DFT results

| crystal | symmetry | case | functional | remark | result |
|---|---|---|---|---|---|
| monoclinic ordered Sn0.75Si0.25S2 | No. 12 | - | MACE-MPA-0+D3(BJ) (machine-learned potential) | without LO-TO splitting | ω_max(Γ) 379 1/cm |
| trigonal La1 Lu1 O3(11-20) | No. 156 | 5.6-Å-thick slab | DFT (PBE) | - | ionisation energy 4.13 eV |
| trigonal S2 Ti1 | No. 164 | nanosheet, 1L | DFT-LDA | - | cleaving energy 0.37 J m⁻² |
| trigonal ordered Hf0.25Zr0.75Se2 | No. 164 | nanosheet, 1L | DFT-LDA | - | CBM depth below vacuum 5.43 eV |
| InBi | F-43m | - | DFT (PBEsol) | - | calculated energy band gap 0.00 eV |
| orthorhombic Al2 Ga2 Sr1 | No. 44 | - | PET-OMAD-S (machine-learned potential) | - | lowest ω_opt(Γ) (< 0 if imaginary) 25.04 1/cm |
| Al5InTe3Se3 | - | sheet | HSE06 hybrid DFT | - | calculated energy band gap 2.44 eV |
| alpha-Ta | - | - | DFT-LDA | - | mean density of states in a window of roughly ±0.2 eV centred on EF 1.324 states/eV per atom; mean Fermi velocity ⟨vF⟩ 6.136 10⁵ m/s |